DFT results

formula	space group	case	functional	remark	result
SrZnAs₂O₇	No. 14	-	DFT-r2SCAN	-	highest polar longitudinal frequency 929 cm-1
MnGaIrO₆	No. 15	at 300 K	r2SCAN+U	-	cubic forces at classical thermal displacements percent of harmonic 15; four phonon percent of heat carrying phonons scattering 4; tunnelling percent of conductivity 3
ZrWO₄	No. 141	-	r2SCAN+U	-	energy above hull 42 meV/atom; density 8.87 g/cm³
LiSr₂NH₂	No. 62	at 300 K	DFT-r2SCAN	-	lattice thermal conductivity within one 100 nm grain (a) 2.4 W/(m K); lattice thermal conductivity within one 100 nm grain (b) 5.0 W/(m K); lattice thermal conductivity within one 100 nm grain (c) 1.1 W/(m K)
Y₃ScS₆	No. 148	-	DFT-r2SCAN	-	rms displacement along one axis at 298 K (Y) 0.091 Å; rms displacement along one axis at 298 K (Sc) 0.092 Å; rms displacement along one axis at 298 K (S) 0.097 Å
PbAl₂S₄	No. 66	p-type carriers	HSE06 with spin–orbit coupling	-	Seebeck coefficient at 300 K (doping 1e+18 per cm³) 620 μV/K; Seebeck coefficient at 300 K (doping 1e+19 per cm³) 422 μV/K; Seebeck coefficient at 300 K (doping 1e+20 per cm³) 230 μV/K; Seebeck coefficient at 300 K (doping 1e+21 per cm³) 71 μV/K
SrCu₂GeSe₄	No. 40	p-type carriers	r2SCAN with spin–orbit coupling	The undoped crystal's own electrons and holes change the coefficient by 10 μV/K or more up to 10¹⁹ per cm³ at 900 K, and the second set's often at heavier doping and lower temperature too. Those values hang on the gap, and on giving electrons and holes the same relaxation time. r2SCAN usually makes a gap too narrow. HSE06 gives these bands a gap of 1.70 eV	highest power factor over relaxation time (300 K) 8.3 ×10¹⁰ W/(m K² s); highest power factor over relaxation time (600 K) 21 ×10¹⁰ W/(m K² s); highest power factor over relaxation time (900 K) 30 ×10¹⁰ W/(m K² s)
MgBe₂Se₃	No. 9	-	DFT-r2SCAN	signs depend on the cell's orientation	Pockels coefficient (r13) 0.08 pm/V; Pockels coefficient (r31) -0.07 pm/V; Pockels coefficient (r23) 0.05 pm/V; Pockels coefficient (r53) 0.03 pm/V
CaV₄O₁₀	No. 25	-	r2SCAN+U	-	mean on site force constant (Ca) 117 N/m; mean on site force constant (V) 595 N/m; mean on site force constant (O) 253 N/m
TmBi₂O₄Br	No. 123	-	DFT-r2SCAN	-	rms displacement at 298 K (Br, c) 0.129 Å; rms displacement at 298 K (Br, perpendicular to c) 0.114 Å
DyCuPb	No. 186	-	DFT-r2SCAN	-	resistivity at 300 K 27 μΩ cm
ScSbO₄	No. 14	-	DFT-r2SCAN	-	highest phonon frequency 782 cm-1; highest longitudinal phonon frequency at gamma 779 cm-1; mean phonon frequency 394 cm-1; Debye temperature of the mean phonon frequency 756 K; widest phonon gap 0 cm-1; zero point energy 73.3 meV/atom
CsMo₃Se₃	No. 176	p-type carriers	r2SCAN with spin–orbit coupling	The undoped crystal's own electrons and holes change the coefficient by 10 μV/K or more up to 10²⁰ per cm³ at 300 K, up to 10²⁰ at 600 K and up to 10²⁰ at 900 K, and the second set's often at heavier doping and lower temperature too. Those values, of which some even have their sign reversed, hang on the gap, and on giving electrons and holes the same relaxation time. r2SCAN usually makes a gap too narrow. HSE06 gives these bands a gap of 0.02 eV	Seebeck coefficient at 900 K (doping 1e+18 per cm³) -7 μV/K; Seebeck coefficient at 900 K (doping 1e+19 per cm³) -7 μV/K; Seebeck coefficient at 900 K (doping 1e+20 per cm³) -9 μV/K
half-Heusler ZrRhSb	-	-	DFT-r2SCAN	-	static dielectric constant 22
PdRhF₆	No. 148	-	DFT-HSE06	-	electronic permittivity 5.00; refractive index 2.24; birefringence 0.153; reflectance below the gap 0.146; electronic polarisability 13.4 Å³ per formula unit
antiperovskite Ca₃GeN	-	-	DFT-r2SCAN	-	highest mode slope 11.2 cm-1/GPa; highest mode Gruneisen parameter 1.94; least Gruneisen parameter of modes from 50 cm-1 0.4; bulk modulus 61 GPa
Mg₂ZnO₃	No. 164	at 300 K	DFT-r2SCAN	-	lattice thermal conductivity within one 100 nm grain (a) 11 W/(m K); lattice thermal conductivity within one 100 nm grain (b) 11 W/(m K); lattice thermal conductivity within one 100 nm grain (c) 4.7 W/(m K)
Sr2Pd3O8	R-3m	-	DFT-r2SCAN	-	rms displacement at 298 K (Sr, c) 0.085 Å; rms displacement at 298 K (Sr, perpendicular to c) 0.080 Å; rms displacement at 298 K (Pd, c) 0.077 Å; rms displacement at 298 K (Pd, perpendicular to c) 0.061 Å; rms displacement at 298 K (O, c) 0.091 Å; rms displacement at 298 K (O, perpendicular to c) 0.081 Å
Na₄OBr₂	No. 139	-	DFT-r2SCAN	-	isochoric specific heat at 298 K 0.606 J/(g K)
X1-La₂SiO₅	-	at 600 K	DFT-r2SCAN	-	lattice thermal conductivity 1.9 W/(m K); isotopically pure lattice thermal conductivity 1.9 W/(m K); lattice thermal conductivity in 100 nm grains 1.6 W/(m K); lattice thermal diffusivity 0.72 mm²/s; isochoric heat capacity 2.57 MJ/(m³ K); heat capacity weighted anharmonic linewidth percent of frequency 5.4
Ba3SrTi4O12	I4mm	holes	HSE06 with spin–orbit coupling	-	Seebeck coefficient at 300 K (doping 1e+18 per cm³) 632 μV/K; Seebeck coefficient at 300 K (doping 1e+19 per cm³) 435 μV/K; Seebeck coefficient at 300 K (doping 1e+20 per cm³) 242 μV/K; Seebeck coefficient at 300 K (doping 1e+21 per cm³) 72 μV/K
Ca5Si3	I4/mcm	electrons	r2SCAN with spin–orbit coupling	The undoped crystal's own electrons and holes change the coefficient by 10 μV/K or more up to 10²⁰ per cm³ at 300 K, up to 10²⁰ at 600 K and up to 10²¹ at 900 K, and the second set's often at heavier doping and lower temperature too. Those values, of which some even have their sign reversed, hang on the overlap, and on giving electrons and holes the same relaxation time. r2SCAN can close a real gap. HSE06 gives these bands no gap	Seebeck coefficient at 900 K (doping 1e+18 per cm³) -33 μV/K; Seebeck coefficient at 900 K (doping 1e+19 per cm³) -33 μV/K; Seebeck coefficient at 900 K (doping 1e+20 per cm³) -38 μV/K; Seebeck coefficient at 900 K (doping 1e+21 per cm³) -59 μV/K
Pb₂Cu₃O₂(NO₃)₂(SeO₃)₂	No. 36	-	r2SCAN+rVV10	-	rms displacement at 298 K (O, a) 0.153 Å; rms displacement at 298 K (O, b) 0.154 Å; rms displacement at 298 K (O, c) 0.135 Å
MgInGaF₆	No. 149	at 300 K	DFT-r2SCAN	-	frequency below which heat is carried (50%) 107 cm-1; frequency below which heat is carried (90%) 291 cm-1